Task: estimate the r2SCAN result for an O atom (bonded to 2 In, 1 Ga and 1 Zn; 2.98 Å from the defect) at an O vacancy holding one H (charge +1; as H on metal; the missing O was bonded to 1 In, 1 Ga and 1 Zn; nearest metals In at 1.7 Å, Ga at 2.1 Å, Zn at 2.2 Å, Zn at 2.8 Å and Ga at 3.0 Å) in InGaZnO₄ (amorphous, quench rate = 3 K/ps) (remark: not checked against measurements; a learned potential made the glass; without the cell's charged background, about 0.2 eV higher per unit of positive charge; with the core hole its sign may differ).
Answer: initial-state O 1s core-level shift (CLS) from the mean O binding energy in the defect-free film -0.10 eV and initial-state O 1s core-level binding energy shift relative to the same atom in the defect-free structure -0.03 eV